DFT results

1. TaNiSi (F-43m): DFT-PBEsol D(E) averaged from about 0.2 eV below to about 0.2 eV above E_F 0.718 states/eV per atom, average Fermi velocity 3.861 10⁵ m/s, G_H 78.91 GPa, Hill-averaged Young's modulus 209.5 GPa, second-order elastic constant C11 304.7 GPa, second-order elastic constant C12 151.8 GPa
2. NbN (Fm-3m): DFT (LDA) D(E) averaged from about 0.2 eV below to about 0.2 eV above E_F 0.471 states/eV per atom